DFT results

Q: What does r²SCAN+rVV10 give for cubic SrTiO3(110) (distorted by relaxation) grown on 1L MoS2 (remark: an idealized interface; this method failed its lab check)?
A: The inverse areal capacitance of the interface with ions held fixed is 11.0 m²/F and the interface contribution to EOT (frozen ions) is 3.8 Å.